Within HSE06 on r²SCAN+rVV10 geometries, BaTiO3 (perovskite, 8 f.u. cell, 1 Zr in place of Ti) (under stress-free conditions) (remark: not checked against measurements) is found to have an energy relative to 0.875 perovskite BaTiO3 + 0.125 perovskite BaZrO3 of 1.3 meV per formula unit.